First-principles data

[r2SCAN] Rh2Th (P63/mmc): ρ = 12.81 g/cm³, ΔE vs. competing phases = 16 meV/atom, cohesive energy = 6.44 eV/atom, DOS at E_F = 0.23 per eV per atom
[r2SCAN] CdCaLi2 (Fm-3m): magnetic moment per atom = 0.0 μ_B/atom